Calculated properties

CuAgSc2S4 [P2221], 2 + 2 superlattice by r²SCAN => mean atomic volume 22.4 Å3/atom
Ca2In2S5, sheet by LDA => theoretical band gap 0.68 eV
Zr4CuZnGa2 [R-3m] by MS-PBEl => density of states N(E) averaged over approximately E_F ± 0.4 eV 0.659 states/eV per atom
Sc4Mn4Si3Ge [Pm] by PET-OMat-S (machine-learned potential) => E_f -0.62 eV per atom
HfSb2 [P4/nmm] by MS-B86bl => theoretical band gap 0.00 eV
Li2MnBr2Cl2 [Pmm2], 2 + 2 superlattice by GGA-PBEsol => mean atomic volume 21.0 Å3/atom
ordered In2Se0.5S0.5 [R3m], (1+1) SL by HISS => mean atomic volume 26.1 Å3/atom
Mg2PtCu3 [R-3m] by vdW-DF2 (remark: doubtful: it includes the strain energy of another functional's geometry) => E_f -0.36 eV per atom
Y2H2ClI3 [P3m1] by r2SCAN+D3(BJ) => conduction-band effective mass 1.00 mₑ
Mg2TiVIr2Zn2 [P-4m2], (1+1) SL by HSE => theoretical band gap 0.00 eV
Pt3Mg2In [P4/mmm] by GGA-PBEsol => E_f -0.68 eV per atom
Ta3Ti3Ge2 [R32], 1 + 1 superlattice by PET-MAD-S 1.6 (machine-learned potential) => E_f -0.34 eV per atom
CsRbCd2SbBi [Pmm2], (1+1) SL by LAK (remark: doubtful: the k-mesh, or the interpolation on it, may be too coarse) => density of states N(E) averaged over approximately E_F ± 0.4 eV 0.107 states/eV per atom
NaCl-type HgTe by r²SCAN => density 9.616 g cm⁻³, average nearest-neighbor distance ⟨d_NN⟩ 3.049 Å, unit cell dimension a 6.097 Å, average distance d_avg from Hg to the 6 nearest atoms 3.049 Å [measured: HgTe (phase not stated): density 8.1 g/cm³ (4 K)]
CuHg2GaSe2S2 [Cm], (2+2) SL by r²SCAN => density 6.609 g cm⁻³, average nearest-neighbor distance ⟨d_NN⟩ 2.401 Å, unit cell dimension a 11.74 Å, b-axis lattice constant 8.040 Å, lattice parameter c 8.057 Å, conventional unit-cell parameter β 90.04 degrees
KAlO2 [P63/mmc] by r²SCAN => conduction-band effective mass 0.50 mₑ
Y2FeAu [P4/mmm] by HSE => density of states N(E) averaged over approximately E_F ± 0.4 eV 0.464 states/eV per atom, spin polarization ratio near the Fermi energy 13.76 %
TiSeS [P-4m2], 2 + 2 superlattice by LDA => density of states N(E) averaged over approximately E_F ± 0.4 eV 0.299 states/eV per atom
HfZrCS [P-6m2] by HSE => E_f -1.52 eV per atom
Cs2PdBiSb [C2/m], (2+2) SL by r²SCAN => E_f -0.57 eV per atom
MgZnS2 [P3m1], 3 + 3 superlattice by HISS => Debye temperature from elastic constants 363.4 K
HfNi4Hg [F-43m] by mBEEF => density of states N(E) averaged over approximately E_F ± 0.4 eV 0.697 states/eV per atom
HfTiAs [I4/mmm], (1+1) SL by r²SCAN => E_f -0.71 eV per atom
Ni3GaTe2, sheet by LDA => density of states N(E) averaged over approximately E_F ± 0.2 eV 0.604 states/eV per atom